At the r²SCAN level, a Rh_Si center in CsCl-type ruthenium monosilicide (Pm-3m, #221) (1 out of 16) shows a substitutional energy of 2.09 eV.
At the r²SCAN-L level, Li substituting for Mg (site 1 of 3) in Mg3Zr2Ga3 (Pmmm) (1 in 12) (remark: doubtful: it includes the strain energy of another functional's geometry) shows a substitutional energy of -0.06 eV.
At the PET-OMat-S (machine-learned potential) level, a Lu_Ba center in tetragonal perovskite barium titanate (1 out of 8) shows a substitutional energy of -0.78 eV.
At the PBEsol level, In substituting for Sn in Hf2SnS3Se3 (P3m1) (1 in 4) (remark: doubtful: it includes the strain energy of another functional's geometry) shows a substitutional energy of 0.34 eV.
According to HSE06, a Ti_Zr center in Hf3Zr3In intermetallic (P63/m, #176) (1 out of 12) has a substitutional energy of 0.31 eV.
According to r²SCAN, an Au_Pd center (next to 4 Ag and 8 Pd) in HfPd6Ag intermetallic (P4/mmm, #123) (1 out of 24) has a substitutional energy of -0.27 eV.
According to PBEsol, a Ga_Zn center in Sc3ZnAl2 intermetallic (P4/mmm, #123) (1 out of 4) (remark: doubtful) has a substitutional energy of -0.53 eV.
According to SCAN+rVV10, a Bi_Sn center in NbSnS2Se2 (P-3m1, #164) (1 out of 4) (remark: doubtful: it includes the strain energy of another functional's geometry) has a substitutional energy of 1.61 eV.
According to HSE06, an Y_La center in LaRhP (lanthanum rhodium phosphide) (I41md, #109) (1 out of 10) has a substitutional energy of 0.03 eV.
According to SOGGA, Cl substituting for Se (next to 2 Ta and 1 W) in TaWS3Se (P1) (1 in 4) (remark: doubtful: it includes the strain energy of another functional's geometry) has a substitutional energy of -0.89 eV.
At the PBEsol level, an In_Tl center (site 1 of 2) in Tl6SI4 (P4/mnc, #128) (1 out of 24) shows a substitutional energy of 0.26 eV.
According to r²SCAN, N substituting for O (site 2 of 3) in Sr2Cu3O5 (Cmmm) (1 in 20) has a substitutional energy of 3.72 eV.
According to LDA, Sr substituting for Ba in BaSi2 (P4332) (1 in 8) (remark: doubtful: it includes the strain energy of another functional's geometry) has a substitutional energy of 0.02 eV.
At the r²SCAN level, a Rb_Ba center in BaEu2NiO5 (barium europium nickel oxide) (Immm, #71) (1 out of 4) (remark: doubtful: it includes the strain energy of another functional's geometry) shows a substitutional energy of 2.98 eV.
According to r²SCAN, Br substituting for Si in β-MoSi2 (P6222) (1 in 18) has a substitutional energy of 5.49 eV.
According to PBEsol, a Ni_Ge center in full-Heusler MnCo2Ge (1 out of 8) has a substitutional energy of 1.59 eV.
At the r²SCAN level, In substituting for Ga (13-fold site) in BaPtPd2Ga4 (R-3m) (1 in 16) shows a substitutional energy of 0.17 eV.
At the MACE-MPA-0 (machine-learned potential) level, a B_N center in Hf3Zn3N (hafnium zinc nitride) (Fd-3m, #227) (1 out of 4) shows a substitutional energy of 2.66 eV.
According to HSE06, a Zn_Cu center in YCu6O8Cl (Fm-3m, #225) (1 out of 12) (remark: doubtful: it includes the strain energy of another functional's geometry) has a substitutional energy of -1.83 eV.
According to HSE06, a Si_C center (site 2 of 6) in Ta3TiV2C6 (tantalum titanium vanadium carbide) (P3m1, #156) (1 out of 24) (remark: doubtful: the cells may differ in a second way, such as a distortion that only some of them made, so their differences needn't come from the stated change) has a substitutional energy of 3.85 eV.
According to SevenNet-l3i5 (machine-learned potential), a Se_S center (site 1 of 2) in tin monosulfide (SnS) (P4/m, #83) (1 out of 16) (remark: doubtful: it includes the strain energy of another functional's geometry) has a substitutional energy of 0.02 eV.
According to PBEsol, a Cr_Fe center in FeCo2NiB4 (iron cobalt nickel boride) (Pm, #6) (1 out of 4) has a substitutional energy of 0.47 eV.
At the PBEsol level, Pd substituting for Ni in CoPtNiAl3 (P4/mmm) (1 in 8) shows a substitutional energy of -0.26 eV.
At the HSE06 level, a Ga_In center (site 2 of 4) in In4N3P (P3m1, #156) (1 out of 16) (remark: doubtful: it includes the strain energy of another functional's geometry) shows a substitutional energy of -0.20 eV.
According to PBEsol, a Si_As center (site 1 of 3) in In8N3As5 (Pmm2, #25) (1 out of 10) has a substitutional energy of 1.29 eV.
According to optB88-vdW, a Ta_Hf center in HfPd4Al3 intermetallic (R-3m, #166) (1 out of 4) (remark: doubtful: it includes the strain energy of another functional's geometry) has a substitutional energy of 1.45 eV.
According to r²SCAN+SOC, a Se_Sb center in GaAl2P2Sb (Imm2, #44) (1 out of 5) (remark: doubtful: it includes the strain energy of another functional's geometry) has a substitutional energy of -0.38 eV.
At the r²SCAN level, an In_Zn center in MgHg2ZnS4 (magnesium mercury zinc sulfide) (R3m, #160) (1 out of 4) (remark: doubtful) shows a substitutional energy of 1.01 eV.
At the mBEEF level, a Bi_Sb center in AuSnSb (gold tin antimonide) (F-43m, #216) (1 out of 8) (remark: doubtful: it includes the strain energy of another functional's geometry) shows a substitutional energy of 0.01 eV.
At the vdW-DF3-opt2 level, Zr substituting for V in Nb2VW (P4/mmm) (1 in 8) (remark: not the ground state; doubtful: it includes the strain energy of another functional's geometry) shows a substitutional energy of 0.40 eV.
At the r²SCAN+rVV10 level, Cd substituting for Mg in Mg2SiO4 (Fd-3m) (1 in 16) shows a substitutional energy of 4.41 eV.
At the HSE06 level, Ge substituting for Sn in Sc5Sn3 (P63/mcm) (1 in 12) (remark: doubtful: it includes the strain energy of another functional's geometry) shows a substitutional energy of -0.27 eV.